First-principles data

[r2SCAN+rVV10] YScSbTe in R3m: states at Fermi level with spin-orbit coupling = 0.50 per eV per atom
[r2SCAN+U] BiCu(PO4)2 in P21/m: states at Fermi level with spin-orbit coupling = 0.16 per eV per atom
[DFT-r2SCAN] Pt4Ag3 intermetallic in Cm, monoclinic: states at Fermi level with spin-orbit coupling = 0.74 per eV per atom
[DFT-r2SCAN] Ta4NiSi in P4/mcc: states at Fermi level with spin-orbit coupling = 0.62 per eV per atom, cohesive energy with spin-orbit coupling = 7.00 eV/atom
[DFT-r2SCAN] Pt8In in I4/mmm: states at Fermi level with spin-orbit coupling = 1.02 per eV per atom
[DFT-r2SCAN] TaNi3Pt4 intermetallic in I4/mmm, tetragonal: states at Fermi level with spin-orbit coupling = 0.69 per eV per atom, cohesive energy with spin-orbit coupling = 5.62 eV/atom
[DFT-r2SCAN] LaPd4Au intermetallic in F-43m, cubic: states at Fermi level with spin-orbit coupling = 0.55 per eV per atom
[DFT-r2SCAN] PdPt14Al intermetallic in Amm2, orthorhombic: states at Fermi level with spin-orbit coupling = 1.40 per eV per atom